## Ir2B3 (space group P63/mmc, hexagonal)
PET-OMat-S (machine-learned potential) results
remark: without LO-TO splitting
highest optical phonon frequency at Γ: 638 cm⁻¹

## tetragonal TiPbO3 (space group P4mm, tetragonal), Re_Pb defect, 1 out of 8
SevenNet-0 (machine-learned potential) results
energy of substitution: 2.9 eV

## Cu4Pd7Ti (space group P-3m1, trigonal), In_Pd defect (next to 4 Cu, 7 Pd and 3 Ti), dopant: In, 3.57%
BEEF-vdW results
DOS near E_F (about ±0.4 eV): 0.637 states/eV per atom

## Mg2Pb10Te3Se6S3 (space group I4/mmm, tetragonal)
r2SCAN results
V/N: 29 Å^3/atom

## La5Si3O (space group Fmmm, orthorhombic)
r²SCAN+SOC results
DOS near E_F (about ±0.4 eV): 0.783 states/eV per atom

## GaRh9W2 (space group P4/mmm, tetragonal), Si_Ga defect, 1 out of 4
r2SCAN results
unit-cell parameter a: 3.822 Å
unit cell dimension c: 11.47 Å
mean dopant–neighbour distance over the 12 closest atoms: 2.693 Å
lattice volume change on a per-atom basis: -0.294 %

## GaAl7Pd8 (space group Fd-3m, cubic), far configuration
r²SCAN+D3(BJ) results
DOS near E_F (about ±0.4 eV): 0.319 states/eV per atom
pairwise interaction energy ΔE_int (positive = repulsive): 0.018 eV

## VTiO4 (space group Pmc21, orthorhombic), Va_V^{0} defect, periodic cell with 24 atoms
r2SCAN results
calculated maximum bandgap in the neighbourhood of the Fermi energy: 2.016 eV
calculated gap between the highest occupied and lowest unoccupied levels: 2.016 eV

## GaIrRuCr, (110)-cut slab, approximately 10 Å thick, with Mo on the outermost Cr sites
PBEsol results
DOS near E_F (about ±0.2 eV): 0.708 states/eV per atom
spin polarization near the Fermi level: 35.75 %
largest atomic spin magnetic moment: 2.132 Bohr magnetons

## GaCuPt2 (space group I4/mmm, tetragonal)
PET-MAD-S 1.6 (machine-learned potential) results
lowest Γ-point phonon frequency excluding acoustic modes (imaginary reported as negative): 78.47 cm⁻¹

## RuKTeO6 (space group P312, trigonal), (11-20) slab, 10.4 Å slab
HSE06 results
remark: not the ground state
E_vac − E_VBM: 7.2 eV

## TiHfPb2O6 (space group Cm, monoclinic), Va_O^{0} defect (site 4 of 4), periodic cell with 30 atoms
PBEsol0 results
calculated gap between the highest occupied and lowest unoccupied levels: 2.217 eV

## WZrN2 (space group P-6m2, hexagonal), O_N defect (next to 2 W and 3 Zr), 1 out of 16
SG4 results
DOS near E_F (about ±0.4 eV): 0.398 states/eV per atom

## Zn2Cd3S5 (space group C2, monoclinic), (100) slab, 17.9 Å slab
r²SCAN+D4 results
E_vac − E_VBM: 6.2 eV

## Ti12Al2SnPb (space group P3m1)
optB88-vdW results
calculated bandgap: 0.0 eV

## Cr2PdTe6, neutral Te vacancy in a sheet, 36-atom cell
HSE06 results
work function φ: 5.4 eV

## Hf5N2 (space group P-1, triclinic)
r²SCAN+D3(BJ)-ATM+SOC results
DOS near E_F (about ±0.4 eV): 0.525 states/eV per atom

## ZnCdMgSeS2 (space group C2, monoclinic)
PBEsol results
formation energy from the elements: -0.9 eV/atom

## ZrSeTe (space group P63mc, hexagonal), ultrathin sheet, 3-layer stack
HSE06+D3(BJ) results
calculated bandgap: 0.3 eV

## Co2CdF6 (space group P-31m, trigonal), (10-10) slab, 9.0 Å slab
HSE06 results
E_vac − E_VBM: 7.2 eV

## MgBa8 (space group I4/mmm, tetragonal), Va_Ba^{0} defect (next to 13 Ba and 1 Mg), supercell of 27 atoms, under magnesium-rich conditions
PBEsol results
ΔE_f: 0.8 eV

## VPd, (001) film, about 12 Å thick, with Ag for the outermost Pd
vdW-DF-cx results
work function φ: 4.2 eV

## Al2GaP2Sb (space group Cm, monoclinic), (010) slab, 8.0 Å slab
HSE06 results
conduction band minimum below the vacuum level: 4.0 eV

## In2Sc3Y3N8 (space group Pm, monoclinic), Ge_In defect (site 1 of 2), 1 out of 4
r2SCAN results
unit-cell parameter a: 6.648 Å
unit cell dimension b: 3.320 Å
unit cell dimension c: 9.974 Å
mean dopant–neighbour distance over the 6 closest atoms: 2.437 Å
lattice volume change on a per-atom basis: 0.289 %